Crystal	Space group	Case	Theory	Remark	Result
gas-phase dissociation MoOCl(NMe2)⁺ → MoOCl + NMe2⁺ (rearranged)	-	-	ωB97M-V//ωB97X-D3(BJ)	not checked against measurements	0 K dissociation energy 1.57 eV
Si-N bond-breaking step in wet etching of SiCN (modeled by the Si(OH)$_{3}$-N(CH$_{3}$)SiH$_{3}$ cluster) by liquid water	-	microsolvated by 3 additional waters, in pure water, associative channel, not the lowest located	PBE0-D3(BJ)/SMD//B3LYP-D4	this method missed its lab check; ωB97M-V's Si-N barriers are far below those from measured etch rates	effective activation Gibbs energy at 25 °C (maximum rise above the lowest preceding minimum, reactants included) 82.6 kJ mol⁻¹
vapor-phase conversion of SiH$_{2}$I$_{2}$ and SiCl(CH$_{3}$)$_{3}$ into SiHClI$_{2}$ and SiH(CH$_{3}$)$_{3}$ by exchange of ligands	-	-	ωB97X-D3(BJ)	-	first reactant's reacting Si–H bond length 1.48 Å; first-reactant Mayer bond order for the Si–H bond that undergoes reaction 0.94; atomic charge of Si in the first reactant from Hirshfeld population analysis 0.24 e; length of the reacting Si–Cl bond in the second reactant 2.08 Å; MBO(Si–Cl) for the reacting bond in the second reactant 1.09; net atomic charge of Si in the second reactant from Hirshfeld analysis 0.39 e
β-Si$_{3}$N$_{4}$(0001) with NH$_{2}$ at 6.0 × 10¹⁴ cm⁻² and NH at 6.0 × 10¹⁴ cm⁻²	-	reaction Al-N-H* + AlMe3 → Al-N-AlMe2* + CH4 (next cycle's ligand exchange; following N-H* + AlMe3 → N-AlMe2* + CH4 and then N-AlMe2* + NH3 → N-AlMe(NH2)* + CH4 and then N-AlMe(NH2)* + NH3 → N-Al(NH2)2* + CH4; the grafted Al is bonded to one N and two NH2 of the surface), slab area 1.50 nm² per cell	r²SCAN+rVV10	not checked against measurements; other bonds change too	ΔE$_{rxn}$ (separated reactants → separated products) -2.31 eV; reaction energy ΔE$_{r}$ before product desorption, referenced to the separated reactants -2.50 eV; desorption energy of the gas-phase product 0.19 eV
wurtzite AlN	-	Sc-for-Al substitution next to an Al vacancy, M$_{tot}$ = 2 μ_B at q = -1, M$_{tot}$ = 1 μ_B at q = -2	HISS	this method missed its lab check	(1-/2-) double acceptor level above the valence band 2.90 eV; (1-/2-) double acceptor level below the conduction band 3.72 eV
hydroxylated (101) face of α-cristobalite SiO$_{2}$ with 4.9 OH nm⁻² present as single silanols	-	band of the skeletal bend at CH bonded to two C and Hf (the lower in wavenumber of 2 such; 2 modes per cell) at the reacting site before the step O-Hf(C5H5)(NMe2)(OH)* + H2O → O-Hf(C5H5)(OH)2* + HNMe2 (earlier: HfCp(NMe2)3 binds at O-H and loses NMe2 as HNMe2, then H2O replaces the grafted group's NMe2 with OH, releasing HNMe2), supercell cross-section 1.6 nm²	rev-vdW-DF2	such values missed their lab check in r2SCAN+rVV10	intensity-weighted centroid of the harmonic frequencies 606 1/cm
amorphous gallium zinc oxide with an atomic Ga:Zn ratio of 1:2	-	O atom (of a hydroxyl; neighbours Ga at 1.88 Å (which has 4 O), Zn at 1.96 Å (4 O); H at 0.993 Å; 0.99 Å from the defect) at interstitial H (charge +1; as a hydroxyl; nearest metals Zn at 2.4 Å, Ga at 2.4 Å, Zn at 2.5 Å, Zn at 2.7 Å and Ga at 2.9 Å)	DFT-r2SCAN	not checked against measurements; a learned potential made the glass; without the cell's charged background, about 0.2 eV higher per unit of positive charge; with the core hole its sign may differ	O 1s binding energy shift in the initial-state approximation, relative to the O mean in the pristine film 0.24 eV; initial-state ΔBE(O 1s) vs. the same atom without the defect 0.73 eV
F⁻-induced Si–H bond scission in the SiGeSn model cluster Si(SiH$_{3}$)(SnH$_{3}$)(OH)–H in water	-	associative attack at 1 molar etchant, with 3 more water molecules included explicitly	PBE0-D3(BJ)/SMD//B3LYP-D4	this method missed its lab check	complexation free energy at 25 °C (reactant complex minus separated reactants) 14.9 kJ mol⁻¹; Gibbs free energy change for forming the intermediate adduct from the separated reactants at 25 °C 33.0 kJ mol⁻¹; G$_{rel}$ of TS2 (Si-H scission, 3 H transfers, T = 25 °C, isolated reactants as zero) 78.6 kJ mol⁻¹; G(product complex) − G(separated reactants) at 25 °C -34.2 kJ mol⁻¹
bare (111)-oriented aluminum surface	-	Cl atom (bonded to Si; one of 4 alike) of intact adsorbed Si2Cl6, surface coverage 0.91 nm⁻²	r²SCAN ΔSCF on r²SCAN+rVV10 geometries	not checked against measurements; partly dissociated, with a bond stretched by over 18%; at best metastable, as a reacted form is lower	Cl 2p3/2 BE shift, initial-state part (adsorbate-free surface WF added, reference: Cl bonded to Si in gas-phase Si$_{2}$Cl$_{6}$) -0.83 eV
alpha-Al$_{2}$O$_{3}$	-	Y-for-Al substitution next to a Zr-for-Al substitution, charge +1, atom: Y with 9 O at 2.05 to 2.99 Å, part of the defect	HSE06 ΔSCF on r²SCAN geometries	such values missed their lab check, which had only other elements	Y 3d BE shift referenced to the yttrium-on-aluminum defect with charge 0 0.51 eV
the reaction MoH2Cp2* → MoH2(cyclo[CCHCHCHCH])(Cp)* + H* on Mo(110) precovered with 4.6 NH per nm²	-	1.75 nm² cell	harmonic transition-state theory on r²SCAN+rVV10//rev-vdW-DF2	the same calculation in rev-vdW-DF2 missed its lab check on clean surfaces' barriers; an adsorbate's ring lies on the surface, and has nearly left its metal; the barrier may be too high, as the path starts above the reactants' lowest state; may be too fast, as any rise to the separated fragments isn't counted	log10(k$_{f}$/s⁻¹) at 200 °C 1.2; log10(k$_{f}$/s⁻¹) at 300 °C 3.4; log10(k$_{f}$/s⁻¹) at 400 °C 4.9
4H-SiC	P63mc	C on Si's site next to vanadium (V, which isn't a vacancy) on Si's site, 4H polytype, charge -1, spin 1, on the quasi-cubic site of Si and the quasi-cubic site of Si, about C1 symmetry	DD-PBE0 on HSE06 geometries	-	net unpaired spin on all carbon atoms combined 0.05 electrons; net unpaired spin on all silicon atoms combined 0.13 electrons; net unpaired spin on all vanadium atoms combined 1.82 electrons
N2 O1 Si2	Cmc2$_{1}$, no. 36	Cl$_\text{i}$ diffusion, path: the lowest for long-range travel along one line, charge +1	DFT-PBEsol	not checked against measurements	migration barrier 0.68 eV; ΔV$_{m}$ (> 0 if the migration barrier rises under compression) -0.9 Å^3; rate of change of the diffusion barrier with equibiaxial tensile strain in the (001) plane -34 meV/%; strain derivative of the migration barrier for uniaxial stress along [100] (tensile strain positive) 8 meV/%
2H-WSe$_{2}$	-	Mo-for-W substitution next to a P-for-Se substitution, 2H polytype, at the measured lattice, charge -1, atom: Se with 1 Mo at 2.52 Å and 2 W at 2.52 Å, 2.5 Å from the defect	r²SCAN ΔSCF	such values missed their lab check, which had only other elements	Se 3d core-level binding energy shift from the defect-free crystal -0.49 eV; initial-state Se 3d binding-energy shift with respect to the pristine crystal -0.45 eV; final-state contribution to the Se 3d core-level shift relative to the perfect crystal -0.04 eV
bare (111)-oriented iridium surface	-	surface Ir atom (bonded to 9 Ir, and to C and Ni of the adsorbate; 0.2 Å above the adsorbate-free surface's top heavy atom; one of 2 alike) beside the adsorbed product of the step Ni(CO)4 → Ni(CO)3* + CO*, surface coverage 0.98 nm⁻²	r²SCAN ΔSCF on r²SCAN+rVV10 geometries	its lab check passed, but had no case like this; the product may have lower forms	Ir 4f7/2 binding energy (referenced to the Fermi level, calibrated to one measured line) 60.86 eV; Ir 4f7/2 CLS relative to the substrate component 0.05 eV; initial-state component of the Ir 4f7/2 binding energy shift with respect to the substrate line -0.18 eV; Ir 4f7/2 core-level shift from the substrate line (final-state part only) 0.23 eV
hexagonal La$_{2}$O$_{3}$	P$\bar{3}$m1, no. 164	N-for-O substitution next to a Sr-for-La substitution, charge +3, spin 1/2, on the O site with 4 La at a mean 2.39 Å, about C1 symmetry, nucleus: La with 6 O at 2.36 to 2.60 Å and 1 N at 2.68 Å, 2.68 Å from the atom with the most spin, mean of 2 alike	DFT-HSE06	the isotropic part lacks core polarization	smallest-magnitude principal value of the ¹³⁹La hyperfine tensor -8.87 MHz; intermediate-magnitude principal value of the ¹³⁹La hyperfine tensor -12.2 MHz; ¹³⁹La A-tensor principal component (largest in magnitude) -12.9 MHz
Ga1 In1 O4 Zn1	R3m, no. 160	Mn-for-In substitution, ordered approximant, +1 charged defect, 3 unpaired e⁻, excl. free-carrier scattering, directional avg.	r²SCAN + T-matrix and Boltzmann transport	this method missed its lab check on dopants that give free carriers; the defect's scattering is probably a little low; leaves out scattering by the defect's spin or reorientation; the change in the bonds probably reaches beyond the atoms calculated; the real, disordered material conducts heat much less well	defect density required to reduce the lattice thermal conductivity by 10% at room temperature 9.7e+19 cm⁻³
polar orthorhombic (Pca21) Hf0.5Zr0.5O2 with Sc on 12.5% of the cation sites and compensating vacancies on 3.12% of the O sites	-	(001) film at 0% biaxial strain, one quasi-random Hf14Zr14Sc4O62 cell, uniform polarization reversal through the tetragonal structure	DFT-r2SCAN	not checked against measurements	energy barrier to polarisation reversal, ΔE$_{b}$ 28.3 meV per formula unit; energy of the switched state referenced to the as-built state, dopants staying on the same sites 7.6 meV per formula unit; spontaneous polarization P$_{s}$ (half the switched charge along c) 41.0 μC/cm2
cation-codoped polar orthorhombic HfO$_{2}$ containing Y (6.25% of cation sites) and Mo (3.12% of cation sites)	-	unstressed, one Hf$_{29}$Y$_{2}$MoO$_{64}$ SQS, uniform polarization inversion, SA-type oxygen displacement across the cation planes, Pbcm structure on the path	HSE06 on r²SCAN+rVV10 geometries	-	calculated E$_{g}$ (at the transition state) 3.12 eV
monoclinic ZrO$_{2}$	-	Cd-for-Zr substitution, charge -1, spin 1/2, about C1 symmetry, nucleus: O with 3 Zr at 2.08 to 2.17 Å and 1 O at 2.39 Å, 2.39 Å from the atom with the most spin	DFT-HSE06	this charge is never the stable one	¹⁷O A-tensor eigenvalue of smallest magnitude -2.41 MHz; ¹⁷O A-tensor eigenvalue of intermediate magnitude -3.10 MHz; largest-magnitude principal value of the ¹⁷O hyperfine tensor -95.4 MHz; core-polarisation term of the isotropic ¹⁷O HFCC 26.4 MHz
Si2 V1	P6$_{2}$22, no. 180	unsupported 1.07-nm-thick nanosheet with (10$\bar{1}$1) faces, made, 23 atomic layers, symmetric Si termination, as-cut d$_{12}$ = 0.60 Å to the subsurface Si layer	RPBE on rescaled r²SCAN geometries	functionals differ widely on its moments	largest atomic moment, m$_{max}$ 0.00 Bohr magnetons
the reaction Ti(CH3CH(CH3)O)4* → Ti(CH3CH(CH3)O)3* + CH3CH(CH3)O* on Si-terminated C54-TiSi2(111) precovered with 2.8 CH3CH(CH3)O per nm²	-	1.82 nm² cell	RPBE//rev-vdW-DF2	the surface itself rearranges; the search may have missed a lower arrangement of the layer; it binds differently on the clean surface	transition-state energy relative to that on the clean surface, both referenced to the gas phase 2.45 eV
TiC	Fm-3m	Nb migration by the interstitial mechanism	optB86b-vdW on r²SCAN geometries	not checked against measurements	barrier to long-range 3D migration 2.73 eV; solution energy at the highest saddle point, relative to bulk Nb 10.66 eV; true interstitial energy above the ground-state configuration on a host lattice site 1.53 eV; diffusion barrier between interstitial sites, excluding paths that rest on a host atom's site 1.20 eV
amorphous indium gallium oxide with an atomic In:Ga ratio of 2:1	-	In atom (bonded to 5 O; 2.63 Å from the defect) at interstitial H (charge -1; as a hydroxyl; nearest metals In at 2.6 Å, In at 2.6 Å, In at 2.8 Å, In at 2.9 Å and In at 3.3 Å)	DFT-r2SCAN	such values missed their lab check, which had only other elements; a learned potential made the glass; metals trap two of the electrons, and in HSE06 such forms are almost never as stable as charge +1	QCC C_Q for In-115 338 MHz; quadrupolar asymmetry parameter η$_{Q}$ 0.25